{"formula": "Ta2W4Mo(010) surface", "sg": "Cm", "case": "4.5 Å film", "xc": "PET-OMat-S (machine-learned potential)", "surface energy [J/m²]": 2.8}
{"formula": "Sn2SiGeO8", "sg": "C2", "xc": "DFT-PBEsol", "crystallographic density Dx [g cm⁻³]": 4.081, "⟨dNN⟩ [angstrom]": 1.741, "lattice parameter along the a axis [angstrom]": 7.039, "unit-cell parameter b [angstrom]": 7.028, "unit-cell parameter c [angstrom]": 7.668, "angle β between the conventional lattice vectors a and c [degrees]": 90.37}